Simulation summary

With r2SCAN+rVV10 with HSE06 band edges, we obtain for Ca on Zn's site in ZnTe (F-43m) (in the growth that favours it most, with chemical potentials relative to the elements of -2.76 eV for Ca and 0 eV for Zn) (remark: not checked against measurements) a formation energy with Fermi level at valence band top (charge 0) of 1.44 eV and a formation energy with Fermi level in mid gap of 1.44 eV. With r2SCAN+rVV10 with HSE06 band edges, we obtain for O replacing S in Ge4SSe3 (P-1) (chemically ordered alloy, growth conditions giving the lowest formation energy, Δμ(O) = -2.85 eV, Δμ(S) = -0.6 eV with respect to elemental O and S) (remark: not checked against measurements) a formation energy with Fermi level at valence band top (charge 0) of 1.14 eV and a formation energy with Fermi level in mid gap of 1.14 eV. Calculations on Pt replacing Al in zinc blende AlP (optimal growth conditions for doping, Pt at -1.29 eV and Al at -0.95 eV on a chemical-potential scale where the pure elements are 0) with r2SCAN with HSE06 band edges (remark: not checked against measurements) yield a formation energy with Fermi level at valence band top (charge +2) of 1.91 eV, a formation energy with Fermi level at valence band top (charge +1) of 2.12 eV, a formation energy with Fermi level at valence band top (charge 0) of 2.98 eV, a formation energy with Fermi level at valence band top (charge -1) of 4.29 eV, a formation energy with Fermi level at valence band top (charge -2) of 6.51 eV and a formation energy with Fermi level in mid gap of 2.98 eV. With r2SCAN+rVV10 with HSE06 band edges, we obtain for Te on Se's site in α-GeSe (Pnma) (in the growth that favours it most, with chemical potentials relative to the elements of -0.13 eV for Te and -0.45 eV for Se) (remark: not checked against measurements) a formation energy with Fermi level at valence band top (charge 0) of 0.21 eV and a formation energy with Fermi level in mid gap of 0.21 eV. Calculations on P replacing O in B4 OZn (optimal growth conditions for doping, P at -0.73 eV and O at -3.28 eV on a chemical-potential scale where the pure elements are 0) with r2SCAN with HSE06 band edges (remark: not checked against measurements) yield a formation energy with Fermi level at valence band top (charge +2) of 0.33 eV and a formation energy with Fermi level at valence band top (charge +1) of 1.28 eV. Calculations on Sr on Ge's site in rutile GeO2 (P42/mnm) (in the growth that favours it most, with chemical potentials relative to the elements of -6.12 eV for Sr and -3.25 eV for Ge) with r2SCAN with HSE06 band edges (remark: not converged with the cell's size; not checked against measurements) yield a formation energy with Fermi level at valence band top (charge -2) of 10.86 eV and a formation energy with Fermi level in mid gap of 7.10 eV. With r2SCAN with HSE06 band edges, we obtain for Ag in an interstitial position in cubic Dy2O3 (dopant-favourable growth limit, μ_Ag − μ_Ag(elemental) = 0 eV) (remark: a lower state may be missing; the guest may have taken a host atom's site; the guest's 4f shell is frozen; not checked against measurements) a formation energy with Fermi level at valence band top (charge -1) of 9.01 eV. With r2SCAN with HSE06 band edges, we obtain for Ca on Al's site in GaAl7N8 (Cm) (an ordered alloy, on the 2a site with 4 N neighbours at a mean 1.90 Å, in the growth that favours it most, with chemical potentials relative to the elements of -1.25 eV for Ca and -2.23 eV for Al) (remark: not converged with the cell's size; not checked against measurements) a formation energy with Fermi level at valence band top (charge -1) of 4.79 eV and a formation energy with Fermi level in mid gap of 2.18 eV. Calculations on Sn replacing As in Al2AsSb (P-4m2) (chemically ordered alloy, growth conditions giving the lowest formation energy, Δμ(Sn) = 0 eV, Δμ(As) = -1.22 eV with respect to elemental Sn and As) with r2SCAN+rVV10 with HSE06 band edges (remark: not converged with the cell's size; not checked against measurements) yield a formation energy with Fermi level at valence band top (charge +1) of 1.03 eV. Calculations on Ag in an interstitial position in inverse spinel O4SnZn2 (P4_122) (dopant-favourable growth limit, μ_Ag − μ_Ag(elemental) = 0 eV) with r2SCAN with HSE06 band edges (remark: a lower state may be missing; an unsure finite-size correction; the guest may have taken a host atom's site; not checked against measurements) yield a formation energy with Fermi level at valence band top (charge +4) of -1.35 eV and a formation energy with Fermi level at valence band top (charge +3) of -1.10 eV. With r2SCAN with HSE06 band edges, we obtain for P in an interstitial position in B4C (Cm) (dopant-favourable growth limit, μ_P − μ_P(elemental) = -1.33 eV) (remark: a lower state may be missing; an unsure finite-size correction; not checked against measurements) a formation energy with Fermi level at valence band top (charge +5) of 6.21 eV and a formation energy with Fermi level at valence band top (charge +4) of 6.05 eV. With r2SCAN+rVV10 with HSE06 band edges, we obtain for Pt on Mg's site in Mg3CdTe4 (P-43m) (an ordered alloy, with chemical potentials relative to the elements of 0 eV for Pt and 0 eV for Mg) (remark: not checked against measurements) a formation energy with Fermi level at valence band top (charge +2) of 2.72 eV, a formation energy with Fermi level at valence band top (charge +1) of 2.83 eV, a formation energy with Fermi level at valence band top (charge 0) of 3.50 eV, a formation energy with Fermi level at valence band top (charge -1) of 5.17 eV, a formation energy with Fermi level at valence band top (charge -2) of 7.67 eV and a formation energy with Fermi level in mid gap of 3.50 eV. With r2SCAN with HSE06 band edges, we obtain for Ba on Ga's site in luzonite Ga3AlAs4 (P-43m) (an ordered alloy, in the growth that favours it most, with chemical potentials relative to the elements of -2.64 eV for Ba and -0.75 eV for Ga) (remark: not converged with the cell's size; not checked against measurements) a formation energy with Fermi level at valence band top (charge +3) of 3.99 eV, a formation energy with Fermi level at valence band top (charge +2) of 3.45 eV, a formation energy with Fermi level at valence band top (charge +1) of 3.22 eV, a formation energy with Fermi level at valence band top (charge 0) of 3.46 eV, a formation energy with Fermi level at valence band top (charge -1) of 4.20 eV and a formation energy with Fermi level in mid gap of 3.37 eV. Calculations on Co in an interstitial position in hafnon (HfO4Si) (Δμi = 0 for all elements, relative to the elemental phases) with HSE06 (remark: a lower state may be missing; a hybrid suits this metal reservoir poorly; not checked against measurements) yield a formation energy with Fermi level at valence band top (charge -1) of 10.54 eV, a formation energy with Fermi level at valence band top (charge -2) of 16.96 eV and a formation energy with Fermi level at valence band top (charge -3) of 23.63 eV. With r2SCAN with HSE06 band edges, we obtain for Ca on In's site in InAl3As4 (P-43m) (an ordered alloy, in the growth that favours it most, with chemical potentials relative to the elements of -2.56 eV for Ca and -0.74 eV for In) (remark: the defect may not keep this charge in a larger cell; not checked against measurements) a formation energy with Fermi level at valence band top (charge +1) of 2.79 eV. With r2SCAN with HSE06 band edges + a polaron self-interaction correction, we obtain for Cu replacing In in AlInP2 (P-4m2) (optimal growth conditions for doping, Cu at -0.08 eV and In at -0.54 eV on a chemical-potential scale where the pure elements are 0) (remark: not checked against measurements) a formation energy with Fermi level at valence band top (charge -1) of 2.30 eV and a formation energy with Fermi level in mid gap of 1.17 eV. With r2SCAN with HSE06 band edges + a polaron self-interaction correction, we obtain for Ag replacing Pb in O6Pb2TiZr (R3m) (Wyckoff 3a site with 9 O neighbours, mean distance 2.77 Å, under the most favourable growth conditions, Δμ_Ag = 0 eV and Δμ_Pb = -1.39 eV relative to the elemental phases) (remark: not checked against measurements) a formation energy with Fermi level at valence band top (charge 0) of 1.70 eV. With r2SCAN with HSE06 band edges, we obtain for Pt in an interstitial position in tetragonal BaO3Ti (dopant-favourable growth limit, μ_Pt − μ_Pt(elemental) = 0 eV) (remark: the perfect host is probably unstable at 0 K; a lower state may be missing; not checked against measurements) a formation energy with Fermi level at valence band top (charge +4) of -0.93 eV, a formation energy with Fermi level at valence band top (charge +3) of -0.51 eV, a formation energy with Fermi level at valence band top (charge +2) of 0.13 eV and a formation energy with Fermi level in mid gap of 3.44 eV. With r2SCAN with HSE06 band edges + a polaron self-interaction correction, we obtain for Sn replacing P in Al3GaP4 (P-43m) (chemically ordered alloy, growth conditions giving the lowest formation energy, Δμ(Sn) = 0 eV, Δμ(P) = -1.05 eV with respect to elemental Sn and P) (remark: not checked against measurements) a formation energy with Fermi level at valence band top (charge 0) of 2.25 eV. Calculations on Mg replacing La in cubic La2O3 (Ia-3) (Wyckoff 8a site with 6 O neighbours, mean distance 2.45 Å, under the most favourable growth conditions, Δμ_Mg = -4.85 eV and Δμ_La = -7.53 eV relative to the elemental phases) with r2SCAN with HSE06 band edges (remark: not checked against measurements) yield a formation energy with Fermi level at valence band top (charge +2) of 1.10 eV, a formation energy with Fermi level at valence band top (charge +1) of 1.81 eV, a formation energy with Fermi level at valence band top (charge 0) of 3.14 eV, a formation energy with Fermi level at valence band top (charge -1) of 4.14 eV and a formation energy with Fermi level in mid gap of 1.68 eV. Calculations on O on S's site in Zn4SeS3 (P-43m) (an ordered alloy, in the growth that favours it most, with chemical potentials relative to the elements of -1.85 eV for O and -0.54 eV for S) with r2SCAN with HSE06 band edges (remark: not checked against measurements) yield a formation energy with Fermi level at valence band top (charge 0) of 0.81 eV, a formation energy with Fermi level at valence band top (charge -1) of 4.27 eV, a formation energy with Fermi level at valence band top (charge -2) of 7.38 eV and a formation energy with Fermi level in mid gap of 0.81 eV. Calculations on Gd replacing In in AlAs4In3 (P-43m) (chemically ordered alloy, growth conditions giving the lowest formation energy, Δμ(Gd) = -2.92 eV, Δμ(In) = 0 eV with respect to elemental Gd and In) with r2SCAN+rVV10 with HSE06 band edges (remark: the guest's 4f shell is frozen; not checked against measurements) yield a formation energy with Fermi level at valence band top (charge 0) of 1.83 eV and a formation energy with Fermi level in mid gap of 1.83 eV. Calculations on interstitial H in zinc-blende CdTe (F-43m) (in the growth that favours it most, with chemical potentials relative to the elements of -0.71 eV for H) with r2SCAN+rVV10 with HSE06 band edges (remark: not checked against measurements) yield a formation energy with Fermi level at valence band top (charge +1) of 1.02 eV, a formation energy with Fermi level at valence band top (charge -1) of 3.38 eV and a formation energy with Fermi level in mid gap of 1.81 eV. Calculations on K in an interstitial position in Al7BN8 (Cm) (ordered structure, atoms exchanged with the bulk elements) with HSE06 (remark: a lower state may be missing; the guest may have taken a host atom's site; not checked against measurements) yield a formation energy with Fermi level at valence band top (charge 0) of 6.65 eV.